Simulation summary

compound  space group  functional  remark  density of states within about 0.2 eV of the Fermi level [states/eV per atom]  mean Fermi velocity [10⁵ m/s]  spin polarisation near the Fermi level [%]  largest spin moment on one atom [μB]
hexagonal FeO2Zn  P-6m2  DFT-r2SCAN  not the ground state  0.687  1.665  -96.13  3.662